{"formula": "amorphous phase of InGaZnO4 (3 K/ps quench)", "case": "O atom (bonded to 1 In and 2 Ga; 3.27 Å from the defect) at an O vacancy holding one H (charge -1; as H on metal; the missing O was bonded to 2 In and 1 Zn; nearest metals In at 1.8 Å, In at 1.8 Å, Zn at 2.0 Å, Ga at 3.0 Å and Ga at 3.4 Å)", "xc": "HSE06 on r²SCAN geometries", "remark": "such values missed their lab check; a learned potential made the glass; metals trap two of the electrons, and in HSE06 such forms are almost never as stable as charge +1", "electric quadrupole coupling constant C_Q of the O-17 nucleus [MHz]": 5.44}
{"formula": "amorphous In-Ga-Zn oxide (In:Ga:Zn = 4:1:1)", "case": "O atom (of a hydroxyl; neighbours In at 2.17 Å (which has 5 O), In at 2.24 Å (6 O), In at 2.33 Å (6 O); H at 0.977 Å; 0.98 Å from the defect) at interstitial H (charge +1; as a hydroxyl; nearest metals In at 2.5 Å, In at 2.6 Å, In at 2.8 Å, Ga at 3.1 Å and In at 3.1 Å)", "xc": "HSE06 on r²SCAN geometries", "remark": "such values missed their lab check; a learned potential made the glass", "electric quadrupole coupling constant C_Q of the O-17 nucleus [MHz]": -5.90, "asymmetry parameter of the nuclear quadrupole interaction": 0.49}